DFT results

Calculations on Ti3MoCN (No. 44) with HSE06 yield a theoretical band gap of 0.0 eV.
With HSE06, we obtain for CsLiMnTe<sub>2</sub> (I-4m2) (remark: not the ground state) a theoretical band gap of 2.3 eV.
With r2SCAN, we obtain for Hg<sub>4</sub>SSe<sub>2</sub>Te (Amm2) a theoretical band gap of 0.0 eV.
With HSE06, we obtain for monoclinic Cu8NbTaTi2 (C2/m, No. 12) (biaxially strained by -1% in the (010) plane) a theoretical band gap of 0.0 eV.
Calculations on CaZrPbO5 (P-1) (-1.2% uniaxial strain along [100]) with HSE06 yield a theoretical band gap of 3.0 eV.
Calculations on ScB<sub>4</sub>N<sub>5</sub> (I-4m2) with HSE06 yield a theoretical band gap of 1.0 eV.
Calculations on zirconium trisulphide (P2<sub>1</sub>/m) with SOGGA11 yield a theoretical band gap of 1.2 eV. In the lab, it shows an optical gap of 2.17 eV (monoclinic, single crystal, optical transmission).
With PBEsol, we obtain for Nb2Ag (C2/m) a theoretical band gap of 0.0 eV.
With HSE06+D3(BJ), we obtain for LaH<sub>2</sub>I (R-3m) (sheared by +1.5% between the [11-20] and [1-100] axes) a theoretical band gap of 3.0 eV.
With HSE06+D3(BJ), we obtain for Hf<sub>3</sub>Se<sub>2</sub> (I4/mmm) (+0.5% [110] uniaxial strain) a theoretical band gap of 0.0 eV.
Calculations on SrAl<sub>2</sub>HfO<sub>6</sub> (R3) with mBEEF yield a theoretical band gap of 5.5 eV.
With HSE06, we obtain for CdPbSe<sub>2</sub> (C2/m) a theoretical band gap of 0.7 eV.